| Compound | Space group | Method | Spin polarization of the current (negative for minority spin) [%] | rms Fermi velocity [10⁵ m/s] | Minimum plasma frequency over all directions [eV] | ρλ product [10⁻¹⁶ Ω m²] | Resistivity times electron mean free path along the axis where the product is smallest [10⁻¹⁶ Ω m²] | ρλ along the worst axis [10⁻¹⁶ Ω m²] |
|---|---|---|---|---|---|---|---|---|
| Sb2As | P-3m1 | r²SCAN+rVV10 | 0.00 | 15.86 | 10.47 | 7.1 | 7.1 | 7.1 |